Computed values

SnGe3Si12 (#1), neutral germanium on the silicon site (Ge_{Si}) (site 5 of 12), 32-atom cell, from the pure elements | DFT (PBEsol) | defect formation enthalpy ΔH_f -0.02 eV
Li2ZnSi3 (Cm), neutral Li vacancy (10-fold site), 24-atom cell, from the pure elements | PW91 (remark: doubtful: it includes the strain energy of another functional's geometry) | defect formation enthalpy ΔH_f 0.82 eV
AlGaInAs3 (#156), neutral aluminum on the arsenic site (Al_{As}) (next to 3 Al and 1 Ga), 24-atom cell, from the pure elements | PBE+D4 (remark: doubtful: the cell isn't fully relaxed) | defect formation enthalpy ΔH_f 2.95 eV
FeIrMn2 (Fm-3m), neutral Ir vacancy, 32-atom cell, from the pure elements | DFT (PBE) | defect formation enthalpy ΔH_f 2.30 eV
Na2ThF6 (P-62m), neutral O interstitial, 27-atom cell, from the pure elements | MACE-MPA-0 (machine-learned potential) | defect formation enthalpy ΔH_f 2.23 eV
AlIn2NAs2 (#44), neutral hydrogen at an interstitial site (H_{i}), 30-atom cell, from the pure elements | DFT (PBEsol) | defect formation enthalpy ΔH_f -0.18 eV
aluminum orthotantalate (AlTaO4) (#12), neutral tantalum on the aluminum site (Ta_{Al}), 36-atom cell, from the pure elements | DFT-LDA (remark: doubtful: it includes the strain energy of another functional's geometry) | defect formation enthalpy ΔH_f 2.80 eV
ZnMn (#221), neutral manganese vacancy (V_{Mn}), 32-atom cell, Mn-rich | SevenNet-0 (machine-learned potential) | defect formation enthalpy ΔH_f 0.31 eV
simple cubic Ge (Pm-3m), neutral Ge vacancy, 32-atom cell, from the pure elements | DFT (PBEsol) (remark: doubtful) | defect formation enthalpy ΔH_f 0.71 eV [experimental value: Ge (Fd-3m): vacancy formation energy 2 eV (quenching)]
β-trisilicon tetranitride, neutral nitrogen interstitial (N_{i}), 28-atom cell, N-rich | SevenNet-l3i5 (machine-learned potential) | defect formation enthalpy ΔH_f 4.59 eV
Sc2Ge2Te5 (#164), neutral germanium interstitial (Ge_{i}), 36-atom cell, from the pure elements | SevenNet-l3i5 (machine-learned potential) (remark: doubtful: it includes the strain energy of another functional's geometry) | defect formation enthalpy ΔH_f 0.41 eV
Pb8SSe3Te4 (#12), neutral sulfur on the selenium site (S_{Se}) (site 1 of 2), 32-atom cell, from the pure elements | DFT (PBE) (remark: doubtful: it includes the strain energy of another functional's geometry) | defect formation enthalpy ΔH_f -0.01 eV
W2MoSi6 (C222), neutral W vacancy, 36-atom cell, from the pure elements | RPBE (remark: doubtful: it includes the strain energy of another functional's geometry) | defect formation enthalpy ΔH_f 1.99 eV
stannite CZGeS (#121), neutral germanium vacancy (V_{Ge}), 32-atom cell, from the pure elements | r2SCAN meta-GGA | defect formation enthalpy ΔH_f 3.48 eV
Zn6S4SeTe (#156), neutral tellurium on the zinc site (Te_{Zn}) (site 4 of 6), 36-atom cell, from the pure elements | r²SCAN+D3(BJ) (remark: doubtful: it includes the strain energy of another functional's geometry) | defect formation enthalpy ΔH_f 3.87 eV
Mo2WNbS8 (#25), neutral sulfur vacancy (V_{S}) (site 4 of 4), 24-atom cell, from the pure elements | PBE+D3(BJ) | defect formation enthalpy ΔH_f 3.33 eV
GeGa2Te4, neutral tellurium vacancy (V_{Te}) (next to 6 Ga) in a sheet, 28-atom cell, from the pure elements | DFT (PBE) (remark: doubtful: it includes the strain energy of another functional's geometry) | defect formation enthalpy ΔH_f 0.68 eV
Ti2Al5 (R-3m), neutral Al-on-Ti antisite, 28-atom cell, Ti-rich | optB88-vdW (remark: doubtful: it includes the strain energy of another functional's geometry) | defect formation enthalpy ΔH_f -0.61 eV
SnSiGe2 (#1), neutral tin vacancy (V_{Sn}) (site 2 of 3), 24-atom cell, from the pure elements | LAK (remark: doubtful: it includes the strain energy of another functional's geometry) | defect formation enthalpy ΔH_f 2.35 eV
Al2InYSc2N6 (#1), neutral scandium vacancy (V_{Sc}) (site 2 of 2), 36-atom cell, from the pure elements | PET-OMat-S (machine-learned potential) | defect formation enthalpy ΔH_f 9.03 eV
demicheleite-(Cl) (bismuth thiochloride), neutral sulfur vacancy (V_{S}), 24-atom cell, from the pure elements | PBE+D3(BJ) | defect formation enthalpy ΔH_f 1.74 eV
GaAlN2 (P3m1), neutral Ga vacancy (site 2 of 2), 32-atom cell, from the pure elements | DFT (PBE) | defect formation enthalpy ΔH_f 6.89 eV
orthorhombic tridymite (SiO2) (C2221), neutral O vacancy (site 2 of 3), 36-atom cell, O-rich | DFT (PBEsol) (remark: doubtful) | defect formation enthalpy ΔH_f 4.96 eV
fluorite-type cobalt disilicide (#225), neutral silicon interstitial (Si_{i}), 24-atom cell, Si-rich | SevenNet-0 (machine-learned potential) | defect formation enthalpy ΔH_f 1.75 eV